DFT results

Crystal	System	Theory	Remark	Longitudinal surface stress along the 5.43 Å edge of the surface cell (negative if compressive) [N/m]	Surface stress f_⊥ (perpendicular to the 5.43 Å cell edge, positive for tension) [N/m]	Absolute shear surface stress along the 5.43 Å lattice vector [N/m]
a free-standing (100) film of 6 cation layers cut from cubic (fluorite, Fm-3m) CeO2	with 2 H2O taken up on each face per 29 Å² cell	r²SCAN+rVV10	not checked against measurements	-0.62	-0.62	0.00